When a N atom occupying a F lattice site (N<sub>F</sub>) in rhombohedral yttrium oxyfluoride (with the pure elements as reservoirs) is calculated with r2SCAN with HSE06 band edges (remark: not checked against measurements), the formation energy with the Fermi level at midgap is 7.74 eV and the ground-state defect charge for E<sub>F</sub> − E<sub>V</sub> = E<sub>g</sub>/2 is -2 e.
When a Pb atom occupying a Ge lattice site (Pb<sub>Ge</sub>) in tetragonal germanium dioxide (with the pure elements as reservoirs) is calculated with r2SCAN with HSE06 band edges (remark: not checked against measurements), the formation energy with the Fermi level at midgap is 4.07 eV and the ground-state defect charge for E<sub>F</sub> − E<sub>V</sub> = E<sub>g</sub>/2 is 0.00 e.